DFT results

| Formula | Symmetry | Theory | Volume [Å3/atom] |
|---|---|---|---|
| MnCoNiCd | F$\bar{4}$3m, cubic | HSE06 hybrid DFT | 15 |